Calculated properties

Calculations on the band of the Mo-S stretch of SH bonded to Mo (mixed with the Mo-Cl stretch of Cl bonded to Mo; one mode per cell) at the reacting site after the step O-MoCl4* + H2S → O-MoCl3(SH)* + HCl (earlier: MoCl5 binds at O-H and loses Cl as HCl) on α-cristobalite SiO₂(101) slab bearing 4.9 single silanols (≡Si-OH) per square nanometer of surface (1.6 nm² per periodic cell) with r2SCAN+rVV10 (remark: not checked against measurements; the product may have lower forms) yield a surface-normal component of the infrared intensity per cell of 0.4 km/mol.

With rev-vdW-DF2, we obtain for the band of the bend of SiH bonded to three Si (2 modes per cell) at the reacting site after the step SiH3Cl(g) → SiH2Cl* + H* (at neighbouring atoms of two dimers in one row (bare Si and bare Ge)) on bare Si(001)-2×1 (2.4 nm² per periodic cell) (remark: not checked against measurements; the product may have lower forms) a surface-normal component of the infrared intensity per cell of 0.1 km/mol.

With PBEsol, we obtain for the band of the umbrella of CH3 bonded to N (one mode per cell) at the reacting site after the step N-Hf(NH2)(NEtMe)2* + NH3 → N-Hf(NH2)2(NEtMe)* + HNEtMe (earlier: Hf(NEtMe)4 binds at N-H and loses NEtMe as HNEtMe, then NH3 replaces the grafted group's NEtMe with NH2, releasing HNEtMe) on β-Si₃N₄(0001) with NH₂ and NH coverages of 6.0 and 6.0 nm⁻² (1.5 nm² per periodic cell) (remark: not checked against measurements; the product may have lower forms; rough, from few k-points) an IIR per cell (in-plane, x + y) of 5.3 km/mol.